Calculated properties

Within r2SCAN-D4//ωB97X-D3(BJ), the gas-phase ion-pair formation e⁻ + Cu(thd)2 → Cu(thd)⁺ + thd⁻ + e⁻ (thd: 2,2,6,6-tetramethyl-3,5-heptanedionato) (remark: not checked against measurements) is found to have a reaction threshold energy from thermochemistry at 0 K of 7.82 eV.